Computed values

We ran r²SCAN on the lanthanum neptunium oxide La3NpO7 (P-1) and found that its theoretical smallest direct band-gap energy E_g,dir is 1.12 eV and its theoretical E_gap with SO coupling is 1.02 eV. We ran HSE06 on C9H14O4S (P-1) and found that its theoretical smallest direct band-gap energy E_g,dir is 5.60 eV and its theoretical E_gap with SO coupling is 5.58 eV. When Br4IRb (C2/c) is calculated with HSE06, the theoretical smallest direct band-gap energy E_g,dir is 2.85 eV, the theoretical E_gap with SO coupling is 2.75 eV and the theoretical E_g^dir (with SOC) is 2.76 eV. We ran GW (G0W0@r2SCAN) on MnPtF6 (R-3) and found that its theoretical smallest direct band-gap energy E_g,dir is 3.61 eV, its theoretical E_gap with SO coupling is 3.57 eV, its Z_VBM is 0.62 and its quasi-particle pole strength at the conduction band bottom is 0.70. We ran HSE06 on Ag3RbSSe (C2/m) and found that its theoretical smallest direct band-gap energy E_g,dir is 0.92 eV and its theoretical E_gap with SO coupling is 0.91 eV. When CuC10N2H6I4Br2 (P-1) is calculated with HSE06, the theoretical smallest direct band-gap energy E_g,dir is 2.54 eV and the theoretical E_gap with SO coupling is 2.45 eV. When the cesium gold selenide Cs3AuSe2 (R-3c) is calculated with r2SCAN+rVV10, the theoretical smallest direct band-gap energy E_g,dir is 2.26 eV and the theoretical E_gap with SO coupling is 2.13 eV. We ran HSE06 on CsPb2CrBr8 (P-1) and found that its theoretical smallest direct band-gap energy E_g,dir is 3.00 eV and its theoretical E_gap with SO coupling is 2.93 eV. We ran HSE06 on the rubidium dysprosium holmium oxide Rb3DyHo2O6 (C2/m) (remark: 4f levels left out) and found that its theoretical smallest direct band-gap energy E_g,dir is 5.19 eV. When MnF2 (Pbcn) is calculated with HSE06, the theoretical smallest direct band-gap energy E_g,dir is 5.03 eV. When MnF2 (rutile, P42/mnm) is measured, the band gap is 9.0 eV. We ran HSE06 on the strontium silver fluoride Sr3AgF7 (Cmcm) and found that its theoretical smallest direct band-gap energy E_g,dir is 4.31 eV and its theoretical E_gap with SO coupling is 4.26 eV. When Cl6CsSbSr (P312) is calculated with r2SCAN+rVV10, the theoretical smallest direct band-gap energy E_g,dir is 3.82 eV and the theoretical E_gap with SO coupling is 3.53 eV. When RbCoRuF6 (P-1) is calculated with r2SCAN+U, the theoretical smallest direct band-gap energy E_g,dir is 0.67 eV. When ordered Ga0.25Al0.75Sb (P-43m) is calculated with HSE06, the theoretical smallest direct band-gap energy E_g,dir is 1.35 eV, the theoretical E_gap with SO coupling is 0.90 eV and the theoretical E_g^dir (with SOC) is 1.12 eV. We ran HSE06 on CF2TbTm (P3m1) (remark: 4f levels left out) and found that its theoretical smallest direct band-gap energy E_g,dir is 2.14 eV. We ran r2SCAN+rVV10 on Ac2Br2CdN2 (C2/m) and found that its theoretical smallest direct band-gap energy E_g,dir is 3.13 eV and its theoretical E_gap with SO coupling is 2.83 eV. We ran HSE06 on K3SiH7 (C2/m) and found that its theoretical smallest direct band-gap energy E_g,dir is 4.00 eV and its theoretical E_gap with SO coupling is 3.50 eV. We ran HSE06 on the cesium mercury zinc selenide Cs2HgZn2Se4 (C2/m) and found that its theoretical smallest direct band-gap energy E_g,dir is 1.71 eV, its theoretical E_gap with SO coupling is 1.68 eV and its theoretical E_g^dir (with SOC) is 1.70 eV. We ran HSE06 on the cesium lithium mercury fluoride Cs2LiHg3F12 (R-3) and found that its theoretical smallest direct band-gap energy E_g,dir is 2.33 eV and its theoretical E_gap with SO coupling is 2.25 eV. We ran HSE06 on the yttrium gold sulfide Y3AuS6 (P-1) and found that its theoretical smallest direct band-gap energy E_g,dir is 1.62 eV, its theoretical E_gap with SO coupling is 1.49 eV and its theoretical E_g^dir (with SOC) is 1.66 eV. When LaBiSe3 (Pnma) is calculated with HSE06, the theoretical smallest direct band-gap energy E_g,dir is 1.76 eV, the theoretical E_gap with SO coupling is 1.27 eV and the theoretical E_g^dir (with SOC) is 1.30 eV. When the sodium copper neptunium selenide Na2Cu2NpSe4 (C2/m) is calculated with HSE06, the theoretical smallest direct band-gap energy E_g,dir is 1.33 eV. When half-Heusler AsCoTi is calculated with r²SCAN, the theoretical smallest direct band-gap energy E_g,dir is 2.21 eV. We ran HSE06 on O24P6SbV5 (P1) and found that its theoretical smallest direct band-gap energy E_g,dir is 1.48 eV and its theoretical E_gap with SO coupling is 1.48 eV.